MgB2GeN4 [I-42m], -2.4% uniaxial strain along [100]; r²SCAN; lattice constant c 8.453 Å; density 4.320 g/cm³; mean distance to the nearest neighbour 1.701 Å; shortest distance from Ge to its first shell of neighbours 1.853 Å; longest distance from Ge to its first shell of neighbours 1.853 Å; mean transverse strain 0.764 %
MnSn2 [I4/mcm]; r²SCAN (remark: doubtful: the k-mesh, or the interpolation on it, may be too coarse); lattice constant c 5.497 Å; density 7.720 g/cm³; mean distance to the nearest neighbour 2.833 Å; mean distance from Mn to its 10 nearest neighbours 2.850 Å [measured: c = 5.445 Å (CuAl2 (C16) type, X-ray diffraction)]
γ-TiCu [P4/nmm], -1.2% biaxial strain in the (100) plane; r²SCAN; lattice constant c 5.792 Å; density 6.627 g/cm³; mean distance to the nearest neighbour 2.575 Å; shortest distance from Cu to its first shell of neighbours 2.537 Å; longest distance from Cu to its first shell of neighbours 2.686 Å; strain normal to the (100) plane 1.402 % [measured: unstrained TiCu (B11, P4/nmm): a = 3.12, c = 5.92 Å; unstrained TiCu (amorphous): density 6.25 g/cm³]
rhombohedral Ag1 Lu1 S1 Se1 [R-3m, No. 166], +1.5% (11-20) biaxial strain; r²SCAN; lattice constant c 33.85 Å; density 7.213 g/cm³; mean distance to the nearest neighbour 2.687 Å; shortest distance from Se to its first shell of neighbours 2.759 Å; longest distance from Se to its first shell of neighbours 3.152 Å; strain normal to the (11-20) plane -2.060 %